| Formula | Symmetry | Case | lab value | Functional | Remark | Result |
|---|---|---|---|---|---|---|
| ordered Li0.5Na1.5O | Ibam, orthorhombic | - | - | MACE-MPA-0 (machine-learned potential) | - | elastic Debye temperature 286.0 K |
| bcc Fe | Im-3m, cubic | - | bulk modulus 168 GPa (293 K) | PBEsol | - | bulk modulus 222 GPa |
| MoTiZrHfSi8 | P2, monoclinic | - | - | r2SCAN | - | density of states within about 0.4 eV of the Fermi level 0.309 states/eV per atom |
| β-Ge3N4 | P63/m | - | - | PBEsol | - | computed band gap 2.09 eV |
| Ge2Se3S | Cm | - | - | PBE+D3(BJ) | - | density 4.164 g/cm³; mean distance to the nearest neighbour 2.323 Å; lattice constant a 10.89 Å; lattice constant b 6.067 Å; lattice constant c 5.983 Å; β of the conventional cell 123.3 ° |
| MoNbSSe3 | P3m1, trigonal | - | - | PBE+D3(BJ) | doubtful | density of states within about 0.4 eV of the Fermi level 0.411 states/eV per atom |
| ordered Hf0.5Zr0.5N (10-10) surface | R-3m, rhombohedral | 5.5 Å slab | - | PBE | doubtful: it includes the strain energy of another functional's geometry | surface energy 2.67 J/m2 |
| α-HgI2 | - | ultrathin sheet, 3-layer | - | PBE+D3(BJ) | - | mean electron effective mass 0.24 m_e |
| ordered Zn0.75Cd0.25Te0.25Se0.5S0.25 | Cm, monoclinic | - | - | r2SCAN | - | density 5.255 g/cm³; mean distance to the nearest neighbour 2.455 Å; lattice constant a 8.239 Å; lattice constant b 8.244 Å; lattice constant c 5.827 Å; β of the conventional cell 90.51 ° |
| ordered Sn0.5Ge0.5O2 (100) surface | P-421m, tetragonal | 9.2 Å slab | - | PBEsol | - | mean distance to the nearest neighbour 1.904 Å; distance between the film's outermost nuclei 9.030 Å; shortest distance between two atoms 1.821 Å |
| ordered InP0.2As0.8 | Cm, monoclinic | Te on the As site (site 1 of 4), 1/12 substitution | - | PBEsol | doubtful | substitution energy 0.26 eV |
| FeCo2Pt | C2/m | - | - | r2SCAN | - | net magnetic moment 1.71 μB/atom |
| CoFe2Mn | Imm2, orthorhombic | - | - | r2SCAN | doubtful: it includes the strain energy of another functional's geometry | formation energy 0.01 eV/atom |
| PdCoSi2 (100) surface | P21, monoclinic | 9.3 Å slab | - | r2SCAN | - | work function 4.65 eV |
| Sn2CuAu | Pnnm, orthorhombic | - | - | PET-MAD-S 1.6 (machine-learned potential) | - | lowest optical phonon at the zone centre (negative if imaginary) 31.38 cm⁻¹ |
| ZrTaSnSe5S | - | sheet | - | PBE | - | work function 5.34 eV |